Computed values

LiNbOsSn (space group F-43m) by HSE06 → electron effective mass 0.39 electron masses
(100)-oriented Cu2Ge3O8 surface (space group C2/m), 4.8 Å film by PBEsol+DMFT (remark: not the ground state) → largest lasting moment of a d shell in the paramagnet 0.937 μB, largest instantaneous moment of a d shell 0.979 μB
NbMo (space group Fd-3m) by r2SCAN → volume 16.6 Å³ per atom
(001)-oriented Zr4TaN4 surface (space group I4/m), 9.2 Å film by HISS → work function 2.93 eV
Mo4S5Se3 (space group P3m1), neutral Se-site vacancy (V_Se) (site 3 of 3), 36-atom cell by TASK → calculated gap between filled and empty levels 0.022 eV
(100)-oriented Ba2SrFeO6 surface (space group I4/m), 5.9 Å film by PET-OMat-S (machine-learned potential) → surface energy 0.82 J/m²
In6GaBi2 (space group C2/m) by PBEsol → volume 26.4 Å³ per atom
ilmenite FeTiO3 (space group R-3) by PBEsol+DMFT → largest lasting moment of a d shell in the paramagnet 3.813 μB, largest instantaneous moment of a d shell 3.842 μB
MgHg3STe3 (space group Amm2) by PET-MAD-S 1.6 (machine-learned potential) → volume 32.6 Å³ per atom
cubic Ti2C by rSCAN → density of states within about 0.4 eV of the Fermi level 0.492 states/eV per atom
CuZnAs (space group P-3m1), (0001) surface, 14.4 Å film by r2SCAN → mean distance to the nearest neighbour 2.440 Å, distance between the film's outermost nuclei 11.89 Å, shortest distance between two atoms 2.386 Å
SrMg2Rh (space group R3m), (11-20) surface, 11.5 Å film by HISS (remark: doubtful: it includes the strain energy of another functional's geometry) → surface energy 0.73 J/m²